Computed values

SrTiSi2O7 [Cmcm, orthorhombic] by r2SCAN -> percent change of axes for 1 percent of volume (a) 0.23, percent change of axes for 1 percent of volume (b) 0.57, percent change of axes for 1 percent of volume (c) 0.19
InAlSe2 [I4/mcm, tetragonal] by r²SCAN+rVV10 -> highest phonon frequency 443 cm-1, mean phonon frequency 168 cm-1, Debye temperature of the mean phonon frequency 323 K, widest phonon gap 88 cm-1, zero point energy 31.3 meV/atom, isochoric specific heat at 298 K 0.308 J/(g K)
La6MgGe2S14 [P3, trigonal], n-type carriers by r²SCAN + SOC -> Seebeck coefficient at 300 K (doping 1e+18 per cm³) -563 μV/K, Seebeck coefficient at 300 K (doping 1e+19 per cm³) -366 μV/K, Seebeck coefficient at 300 K (doping 1e+20 per cm³) -180 μV/K, Seebeck coefficient at 300 K (doping 1e+21 per cm³) -64 μV/K
Ag2CuTaS4 [Pmn21], at 300 K by r2SCAN -> lattice thermal conductivity within one 100 nm grain (a) 0.53 W/(m K), lattice thermal conductivity within one 100 nm grain (b) 0.34 W/(m K), lattice thermal conductivity within one 100 nm grain (c) 0.55 W/(m K)